Calculated properties

Task: estimate the r2SCAN result for V2RuB2 (space group P4/mbm, No. 127).
Answer: bulk modulus K 294 GPa

Q: What does r2SCAN give for Li2BeGeSe4 (space group I-4, No. 82)?
A: The magnetic moment per atom is 0.00 μB per atom.

Q: What does r2SCAN give for Sr2(O2)F2 (space group C2/m, No. 12)?
A: The modulus of elasticity in shear is 34 GPa and the Young modulus is 89 GPa.

Q: What does derived from the RPA on formation and cohesion (on r2SCAN's orbitals) give for Sr3(BO3)2 (space group R-3c, No. 167)?
A: The RPA-calculated energy of formation per atom of oxygen is -5.76 eV.

Q: What does r2SCAN give for RbNaCdO2 (space group C2/c, No. 15)?
A: The modulus of elasticity in shear is 14 GPa and the Young modulus is 40 GPa.

Task: estimate the r2SCAN+rVV10 result for Mg2Al2SiO5(OH)4 (space group P21, No. 4).
Answer: atomic volume 9.3 Å³/atom

Task: estimate the r2SCAN result for Ta5Ga2C3 (01-18) (space group R-3m, No. 166).
Answer: vacuum work function 3.87 eV

Task: estimate the r2SCAN result for Sc2Mg2Co (space group I4/mmm, No. 139).
Answer: magnetic moment per atom 0.00 μB per atom

Q: What does r2SCAN give for cubic perovskite SrCrO3?
A: The highest magnetic moment on any atom is 1.59 μ_B, the saturation magnetization is 0.00 T, the spin polarization ratio at the Fermi energy (absolute value) is 0.00 % and the energy change from FM to the most stable non-FM ordering is -79 meV per magnetic atom.
Experimentally, SrCrO3 (tetragonal perovskite, P4/mmm) has an ordered moment of 0.8 μB (for Cr, minority tetragonal phase).

Task: estimate the HSE06 result for Cu3Ga3Te4Se2 (space group C2).
Answer: computed min. direct gap 1.31 eV

Task: estimate the r2SCAN result for hexagonal CdS.
Answer: magnetic moment per atom 0.00 μB per atom

Q: What does r2SCAN give for Zr2PbC (10-10) (space group P63/mmc, No. 194)?
A: The surface energy is 1.48 J/m^2.